Calculated properties

Task: estimate the r²SCAN result for the ordered CdSe0.5Te0.5 (11-20) surface (P3m1, #156) (film 8.9 angstroms in thickness).
Answer: calculated minimum direct band gap 1.918 eV

Q: What does PBE0@PBE give for the (001) surface of Ge2Si3 (C2/m) (5.3 Å film, hydrogen-capped)?
A: The calculated minimum direct band gap is 3.645 eV.